La2PI (space group P-3m1) by r2SCAN meta-GGA => crystal density 5.69 g/cm³, atomization energy per atom 4.76 eV atom⁻¹, density of states at the Fermi level 0.37 per eV per atom
KSbTe2 (space group R-3m) by r2SCAN meta-GGA => crystal density 4.82 g/cm³, energy relative to competing phases -5 meV/atom, atomization energy per atom 2.60 eV atom⁻¹
aluminum oxyhydroxide (space group P63mc) by r2SCAN+D4 => crystal density 3.20 g/cm³, energy relative to competing phases 26 meV/atom [measured: AlO(OH) (diaspore, Pnma): density 3.378 g/cm³ (298 K, X-ray density)]
RuMg2H2 (space group I4/mmm) by r2SCAN meta-GGA => crystal density 4.50 g/cm³, energy relative to competing phases 28 meV/atom, atomization energy per atom 3.16 eV atom⁻¹
KMo3O9 (space group C2/m) by r2SCAN+rVV10 => crystal density 5.15 g/cm³, energy relative to competing phases 125 meV/atom, atomization energy per atom 5.50 eV atom⁻¹, density of states at the Fermi level 0.08 per eV per atom
KH2Cl3 (space group Pmmn) by r2SCAN+rVV10 => crystal density 1.81 g/cm³, energy relative to competing phases 18 meV/atom, atomization energy per atom 2.78 eV atom⁻¹
Zr4BSe3 (space group P63/mmc) by r2SCAN meta-GGA => crystal density 6.74 g/cm³, energy relative to competing phases -11 meV/atom, atomization energy per atom 5.98 eV atom⁻¹, density of states at the Fermi level 0.25 per eV per atom
Ni4ScNd (space group F-43m) by r2SCAN meta-GGA => crystal density 8.02 g/cm³, energy relative to competing phases 33 meV/atom, density of states at the Fermi level 0.34 per eV per atom
Ga7Cs (space group R-3m) by r2SCAN+rVV10 => crystal density 5.71 g/cm³, energy relative to competing phases -42 meV/atom, atomization energy per atom 2.92 eV atom⁻¹, density of states at the Fermi level 0.22 per eV per atom
SrGa2H2 (space group P-3m1) by r2SCAN+rVV10 => crystal density 4.94 g/cm³, energy relative to competing phases -80 meV/atom, atomization energy per atom 3.07 eV atom⁻¹, density of states at the Fermi level 0.03 per eV per atom
NaIO3 (space group R3c) by r2SCAN meta-GGA => crystal density 4.21 g/cm³, energy relative to competing phases 32 meV/atom, atomization energy per atom 3.10 eV atom⁻¹ [measured: NaIO3 (orthorhombic, Pnma): density 4.277 g/cm³]
CoMgH3 (space group Pm-3m) by r2SCAN meta-GGA => crystal density 3.98 g/cm³, energy relative to competing phases 44 meV/atom, atomization energy per atom 2.90 eV atom⁻¹
Tl6YH (space group P4/nmm) by r2SCAN+rVV10 => crystal density 10.76 g/cm³, energy relative to competing phases 52 meV/atom, atomization energy per atom 2.79 eV atom⁻¹, density of states at the Fermi level 0.42 per eV per atom
TlTe (space group Fm-3m) by r2SCAN meta-GGA => crystal density 8.46 g/cm³, energy relative to competing phases 63 meV/atom, atomization energy per atom 2.40 eV atom⁻¹, density of states at the Fermi level 0.53 per eV per atom [measured: TlTe (tetragonal, I4/mcm): density 8.42 g/cm³]
CdTh3N (space group Pm-3m) by r2SCAN meta-GGA => crystal density 10.89 g/cm³, atomization energy per atom 5.45 eV atom⁻¹, density of states at the Fermi level 0.931 per eV per atom
TaLuC2 (space group R-3m) by r2SCAN meta-GGA => crystal density 12.68 g/cm³, energy relative to competing phases -97 meV/atom, atomization energy per atom 7.63 eV atom⁻¹, density of states at the Fermi level 0.13 per eV per atom
hafnium carbodiimide (space group I4/mmm) by r2SCAN meta-GGA => crystal density 5.61 g/cm³, atomization energy per atom 6.23 eV atom⁻¹
BaPbTi2O6 (space group I4mm) by r2SCAN meta-GGA => crystal density 6.84 g/cm³, energy relative to competing phases 5 meV/atom, atomization energy per atom 6.10 eV atom⁻¹
LuAlF6 (space group P21/c) by r2SCAN meta-GGA => crystal density 4.56 g/cm³, energy relative to competing phases 29 meV/atom, atomization energy per atom 5.75 eV atom⁻¹
SrAlSbTe (space group P3m1) by r2SCAN meta-GGA => crystal density 4.49 g/cm³, energy relative to competing phases 217 meV/atom, atomization energy per atom 3.49 eV atom⁻¹
potassium hexabromoselenate (space group Fm-3m) by r2SCAN meta-GGA => crystal density 3.65 g/cm³, energy relative to competing phases 7 meV/atom, atomization energy per atom 2.36 eV atom⁻¹
Ni2NbBO6 (space group Pnma) by r2SCAN meta-GGA => crystal density 5.42 g/cm³, energy relative to competing phases -18 meV/atom, atomization energy per atom 6.06 eV atom⁻¹
lead sulfide (space group Cmcm) by DFT (PBEsol) => crystal density 7.90 g/cm³ [measured: PbS (cubic, Fm-3m): density 7.6 g/cm³ (298 K)]
barium zincate (space group P3121) by DFT (PBE) => crystal density 5.64 g/cm³, energy relative to competing phases -16 meV/atom, atomization energy per atom 4.34 eV atom⁻¹
ZnAg2Cl4 (space group Pmn21) by r2SCAN+rVV10 => crystal density 4.19 g/cm³, energy relative to competing phases 36 meV/atom, atomization energy per atom 2.85 eV atom⁻¹
PbSb2S4 (space group R-3m) by r2SCAN meta-GGA => crystal density 5.34 g/cm³, energy relative to competing phases 85 meV/atom, atomization energy per atom 3.16 eV atom⁻¹ [measured: PbSb2S4 (zinckenite, P63): density 5.21 g/cm³ (natural mineral, specific gravity)]
VGaLi2O4 (space group I-4m2) by r2SCAN+U => crystal density 4.72 g/cm³
barium sulfide (space group P63/mmc) by r2SCAN meta-GGA => crystal density 4.26 g/cm³, energy relative to competing phases 24 meV/atom, atomization energy per atom 4.90 eV atom⁻¹ [measured: BaS (Fm-3m): density 4.25 g/cm³, cohesive energy 918 kJ/mol (heats of formation)]
HfNaSeS (space group R-3m) by r2SCAN+rVV10 => crystal density 6.36 g/cm³, energy relative to competing phases 68 meV/atom, atomization energy per atom 4.96 eV atom⁻¹, density of states at the Fermi level 0.34 per eV per atom
PtRa2 (space group P63mc) by r2SCAN meta-GGA => crystal density 7.25 g/cm³, energy relative to competing phases -62 meV/atom, atomization energy per atom 3.51 eV atom⁻¹, density of states at the Fermi level 0.41 per eV per atom
Cd2PI (space group Pna21) by r2SCAN meta-GGA => crystal density 4.92 g/cm³, energy relative to competing phases -18 meV/atom, atomization energy per atom 2.10 eV atom⁻¹
HgYNaS3 (space group P21/m) by r2SCAN+rVV10 => crystal density 4.90 g/cm³, energy relative to competing phases 61 meV/atom, atomization energy per atom 4.03 eV atom⁻¹